Formula & Symmetry & Functional & Result \\
\hline
Li$_{3}$Pd$_{4}$Sb & I4/mmm & r2SCAN meta-GGA & interband imaginary permittivity ε″ at 0.5 eV 40; interband imaginary permittivity ε″ at 0.75 eV 41; interband imaginary permittivity ε″ at 1 eV 27; interband imaginary permittivity ε″ at 1.25 eV 18; interband imaginary permittivity ε″ at 1.5 eV 17; interband imaginary permittivity ε″ at 2 eV 14 \\
Sr$_{2}$Pt$_{4}$AgSi$_{3}$ & P-4m2 & r2SCAN meta-GGA & interband imaginary permittivity ε″ at 3 eV 8.5; interband imaginary permittivity ε″ at 5 eV 5.1 \\
Ba$_{2}$Ag$_{3}$Zn$_{2}$ & Cmcm & r2SCAN meta-GGA & interband imaginary permittivity ε″ at 0.5 eV 71; interband imaginary permittivity ε″ at 0.75 eV 49; interband imaginary permittivity ε″ at 1 eV 38; interband imaginary permittivity ε″ at 1.25 eV 27; interband imaginary permittivity ε″ at 1.5 eV 22; interband imaginary permittivity ε″ at 2 eV 12 \\
Cr$_{2}$NiRu & P4/mmm & r2SCAN meta-GGA & interband imaginary permittivity ε″ at 0.5 eV 82; interband imaginary permittivity ε″ at 0.75 eV 39; interband imaginary permittivity ε″ at 1 eV 42; interband imaginary permittivity ε″ at 1.25 eV 43; interband imaginary permittivity ε″ at 1.5 eV 38; interband imaginary permittivity ε″ at 2 eV 35 \\